## beta-cobalt, substitutional Ca atom, substitution level 1/27
r2SCAN results
density of states within about 0.4 eV of the Fermi level: 0.730 states/eV per atom
spin polarisation near the Fermi level: -65.25 %
largest spin moment on one atom: 1.962 μB